DFT results

Q: What does r2SCAN+rVV10 and r2SCAN give for InGeS₃ (space group P3̄1m)?
A: The hole polaron effective mass is 1.9 mₑ.

Task: estimate the r2SCAN result for kesterite ZnAg₂GeS₄.
Answer: hole polaron effective mass 1.0 mₑ

Task: estimate the r2SCAN result for Ga2GeSe (space group I-42d).
Answer: hole polaron effective mass 0.55 mₑ

Q: What does r2SCAN give for Cu2ZnSnSeS3 (space group P1)?
A: The hole polaron effective mass is 0.59 mₑ.